perovskite SrSnO3, (111) film at -2% biaxial strain, space group P21/c, pseudocubic axes a ≤ b ≤ c, single domain at 0 K and fixed strain
functional: LDA
remark: not checked against measurements
static relative permittivity ε<sub>r</sub> (lowest principal value): 13.7
second-largest principal static dielectric constant: 14.6
largest eigenvalue of the static dielectric tensor: 15.7

hexagonal La<sub>2</sub>O<sub>3</sub>, diffusion of the Hf<sub>La</sub>-V<sub>La</sub> complex, path: the lowest for long-range travel within one plane, charge -2
functional: HSE06
remark: a rival form or path lies close; not checked against measurements
activation volume for migration (positive when the barrier increases with pressure): 16.8 Å^3
biaxial strain sensitivity of the activation energy for migration, (001) plane, tension positive: -203 meV/%
min. dE_m/dε over orientations (uniaxial stress ∥ [100], tensile ε > 0): -151 meV/%
highest change in migration barrier per unit tensile strain over all orientations, uniaxial stress along [100]: 162 meV/%

AlN(0001), with NH2 on three in four of the top Al atoms and NH3 on the rest, reaction N-H* + MoO2Cl2 → N-MoOCl2(OH)*, 1.00 nm² cell, gas at 10 Pa
functional: transition-state theory on optB88-vdW//r2SCAN+rVV10
remark: r2SCAN+rVV10 missed its lab check on sticking probabilities; a higher saddle may lie on the way; includes a surface proton's move; other bonds change too; the polar slab has an unscreened field; the product can fall back, so it assumes a further step that takes 1 s; with estimated vibrations
base-10 logarithm of the per-site net rate in s⁻¹ at 150 °C, assuming no competing reactions: -3.8
base-10 logarithm of the per-site net rate in s⁻¹ at 250 °C, assuming no competing reactions: -5.9
base-10 logarithm of the per-site net rate in s⁻¹ at 350 °C, assuming no competing reactions: -7.4
base-10 logarithm of the per-site net rate in s⁻¹ at 450 °C, assuming no competing reactions: -8.4

dissociation of adsorbed Mo(NH<sub>2</sub>)Br<sub>3</sub> into adsorbed Mo(NH)Br<sub>3</sub> and H on Mo/N-terminated β-Mo<sub>2</sub>N(001)
functional: harmonic transition-state theory on rev-vdW-DF2
remark: this method missed its lab check on barriers; the program warned about an electronic state
log10 of the reverse rate coefficient in s⁻¹ per surface site at 300 °C, for unit coverages of the reacting species: 1.9

a-InGaZnO<sub>4</sub>, In atom (neighbours O at 2.14, 2.16, 2.24, 2.27, 2.32 and 2.35 Å; nearest metal Zn at 3.15 Å; 3.85 Å from the defect) at an O vacancy (charge +1; the missing O was bonded to 1 In and 3 Ga; nearest metals Ga at 2.0 Å, Ga at 2.3 Å, Ga at 2.4 Å, In at 2.5 Å and Ga at 3.7 Å)
functional: HSE06 on r2SCAN geometries
remark: a learned potential made the glass; it may ionize in a larger cell; this form is never the stable one in HSE06
s-channel spin population in the atom's projector augmented-wave sphere: 0.003 electrons
spin-up minus spin-down p occupancy of the atom's PAW sphere: 0.000 electrons
d contribution to the atomic spin moment inside the PAW sphere: 0.000 electrons

amorphous oxide of Ga and Zn in the atomic ratio 1:2, O atom (bonded to 1 Ga and 3 Zn; 3.22 Å from the defect) at an O vacancy holding one H (charge -1; as H on metal; the missing O was bonded to 2 Ga and 1 Zn; nearest metals Zn at 1.6 Å, Ga at 1.8 Å, Zn at 3.0 Å, Ga at 3.2 Å and Zn at 3.3 Å)
functional: LAK on r2SCAN geometries
remark: such values missed their lab check; a learned potential made the glass; metals trap two of the electrons, and in HSE06 such forms are almost never as stable as charge +1
NQCC C_Q for ¹⁷O: 2.73 MHz

amorphous In-Ga-Zn oxide (In:Ga:Zn = 1:2:1), O atom (bonded to 3 Ga; 3.84 Å from the defect) at interstitial H (charge -1; as a hydroxyl; nearest metals Ga at 2.3 Å, In at 2.4 Å, Ga at 2.6 Å, Zn at 2.6 Å and In at 2.6 Å)
functional: HSE06 on r2SCAN geometries
remark: such values missed their lab check; a learned potential made the glass; metals trap two of the electrons, and in HSE06 such forms are almost never as stable as charge +1; includes a lasting rearrangement of the glass
NQCC C_Q for ¹⁷O: 4.55 MHz

a-In<sub>2</sub>O<sub>3</sub>, O atom (bonded to 3 In; 3.96 Å from the defect) at an O vacancy holding two H (charge 0; as two H on metals; the missing O was bonded to 4 In; nearest metals In at 2.1 Å, In at 2.4 Å, In at 2.7 Å, In at 2.8 Å and In at 3.5 Å)
functional: LAK on r2SCAN geometries
remark: such values missed their lab check; a learned potential made the glass; includes a lasting rearrangement of the glass
NQCC C_Q for ¹⁷O: 4.16 MHz

Cl-covered Si(001)-2×1, reaction GeH4(g) + Cl* → GeH3* + HCl(g) (exchange with a surface group; the two bonds swap partners) at a surface Si atom, A = 2.36 nm² per surface cell
functional: ωB97M-V//r2SCAN+rVV10
remark: not checked against measurements
energy barrier measured from the adsorbed state: 1.94 eV
saddle-point energy relative to the separated reactants: 1.78 eV
energy barrier of the reverse surface reaction, from adsorbed products: 1.26 eV

cubic ZrN
functional: rev-vdW-DF2
remark: not checked against measurements
enthalpy of formation at 298 K from solid Zr and N<sub>2</sub> gas at 1 bar (harmonic approximation): -1.924 eV/atom

Si<sub>0.5</sub>Ge<sub>0.5</sub>(100) with each Si–Ge dimer capped by OH at Si and H at Ge, alternating sides along the row, etch step (*Ge)(*GeH)(*Si)Si(OH) + HF(g) → (*Ge)(*Si)SiF(OH) + *GeH2 (HF breaking the Si-Ge dimer bond), scission of the 2.46 Å bond at the Si center initially coordinated by one O (1.66 Å), one Si (2.36 Å) and two Ge (2.40, 2.46 Å), 1.22 nm² cell
functional: RPBE//r2SCAN+rVV10
remark: not checked against measurements; one random arrangement of the alloy
energy of adsorption before reaction (negative = favourable): -0.35 eV
product energy minus the sum of the isolated reactant energies: -0.88 eV

Cu atom dissolved interstitially in amorphous GeSe<sub>2</sub>, charge state +1, averaged over cells
functional: DD-PBE0 on r2SCAN geometries
remark: not checked against measurements; a learned potential made the glass; the guest binds to a flaw of the glass in some cells
energy barrier to migrate 10 Å from the most stable site: 0.84 eV